First-principles data

optB88-vdW//rev-vdW-DF2 predicts that the reaction Ru(acac)* + O* → Ru* + CH3C(O)2CHC(CH3)O* on Ru(10-11) (acac: acetylacetonate) (remark: this method puts whole depositions too far uphill; close to its periodic image, so may depend on the cell's size) has a reaction energy (each species adsorbed separately) of 0.75 eV.
RPBE + dilute-defect thermodynamics with r2SCAN vibrations predicts that Al on the W site (Al_W) in Al5W [P6_322, hexagonal] (remark: not checked against measurements) has a log10 of the equilibrium concentration per lattice site at 400 °C (stoichiometric crystal) of -9.5, a log10 of the equilibrium concentration per lattice site at 400 °C (0.2 at.% excess Al) of -2.7 and a log10 of the equilibrium concentration per lattice site at 400 °C (0.2 at.% excess W) of -18.0.
r2SCAN+rVV10 predicts that a slab model of the tetragonal HfO2 (100) surface (P42/nmc, free-standing, 8 cation layers) (each surface loses 1 O per 37 Å² cell and gains 2 F per O lost, hkl referred to a 3.6 × 3.6 × 5.2 Å cell) (remark: not checked against measurements; it may have no barrier to the lower form; only metastable) has a mean cation Bader charge in cation layer 1 (counted from the face with the higher vacuum level) of 2.66 e, a mean cation Bader charge in cation layer 2 (counted from the face with the higher vacuum level) of 2.65 e, a mean cation Bader charge in cation layer 3 (counted from the face with the higher vacuum level) of 2.68 e, a mean cation Bader charge in cation layer 4 (counted from the face with the higher vacuum level) of 2.67 e, a mean cation Bader charge in cation layer 5 (counted from the face with the higher vacuum level) of 2.68 e and a mean cation Bader charge in cation layer 6 (counted from the face with the higher vacuum level) of 2.66 e.
GGA-PBEsol gives a free-standing 0.48 nm diameter [100] nanowire of Co [Fm-3m] (6 atoms per repeat) (remark: not checked against measurements) an excess energy over the bulk crystal (0 K) of 1.724 eV/atom and an excess energy per nominal surface area (0 K) of 3.19 J/m².
r²SCAN predicts that a substrate-free layer, 2.38 nm thick, parallel to the (0001) plane of Os [P6_3/mmc, hexagonal] (11 ML thick) (remark: not checked against measurements) has an excess energy over the bulk crystal (0 K) of 0.235 eV/atom and an excess energy per nominal surface area (0 K) of 3.19 J/m².
r2SCAN+rVV10 gives wurtzite-structure AlN with 50% of its cation sites occupied by Sc ((0001) film, +2% biaxial strain, one Al24Sc24N48 SQS) a density of 3.502 g/cm³, an effective polar phonon frequency (perpendicular to c) of 577 cm-1 and an effective polar phonon frequency (along c) of 347 cm-1.
ωB97X-D3(BJ) predicts that gaseous HfCl3(OSiMe3)⁻ (doublet, anion of: trichloro(trimethylsiloxo)hafnium) has a zero-point energy of 3.221 eV.
HSE predicts that interstitial H in a stack of amorphous HfO2 between W(110) electrodes (1.6 Å from the electrode's outer plane at interface 1, 8.8×10¹³ per cm²) (remark: one site in one model; not checked against measurements) has a formation energy at the electrode's Fermi level (against H2 molecules) of -0.79 eV.
r2SCAN ΔSCF on r2SCAN+rVV10 geometries predicts that a surface Ta atom (bonded to 5 N, and to Si of the adsorbate; 0.6 Å below the adsorbate-free surface's top heavy atom) beside reacted SiH2Cl2 (split into ClH2Si (on Ta) and Cl (on Ta)) on TaN(100) (cubic, clean, distorted) (surface coverage 0.65 nm⁻²) (remark: its lab check passed, but had no case like this; the thin slab distorts; the surface is metastable, as it has a lower form; the slab is probably too thin, so it may be 0.4 eV off; its calibration, in a metal, may not carry over; other products may be lower) has a core-level Ta 4f7/2 binding energy (from the Fermi level, calibrated to one measured line) of 23.59 eV.
r2SCAN+rVV10 predicts that the band of the rock of CH3 bonded to N (mixed with the N-C stretch of CH2 bonded to C and N; the higher in wavenumber of 2 such; 3 modes per cell) at the reacting site after the step Ge-H* + Hf(NEtMe)4 → Ge-Hf(NEtMe)3* + HNEtMe on Ge(100)-(2×1), with one H on each dimer atom (1.3 nm² cell) (remark: the product may have lower forms) has a harmonic wavenumber of the band's lowest mode of 1240 cm-1 and a harmonic wavenumber of the band's highest mode of 1266 cm-1.
RPBE ΔSCF on r2SCAN+rVV10 geometries predicts that an F atom (bonded to Ti; F-Ti 1.77 Å) of intact adsorbed TiF4 on adsorbate-free CoSi2(111) cut to expose an intact Si-Co-Si sandwich layer (surface coverage 0.91 nm⁻²) (remark: its lab check passed, but had no case like this) has a core-level F 1s binding energy (from the Fermi level, calibrated to one measured line) of 683.97 eV.
r²SCAN predicts that a Ga atom (bonded to 4 O; 3.74 Å from the defect) at an O vacancy (charge +2; the missing O was bonded to 4 In; nearest metals In at 2.0 Å, In at 2.2 Å, In at 2.5 Å, Ga at 3.2 Å and In at 3.5 Å) in amorphous indium gallium oxide with an atomic In:Ga ratio of 1:2 (remark: not checked against measurements; a learned potential made the glass; includes a lasting rearrangement of the glass; without the cell's charged background, about 0.2 eV higher per unit of positive charge; with the core hole its sign may differ) has an initial-state Ga 1s binding-energy shift (relative to its element's mean in the defect-free film) of -0.19 eV and an initial-state Ga 1s binding-energy shift (relative to the same atom without the defect) of -0.11 eV.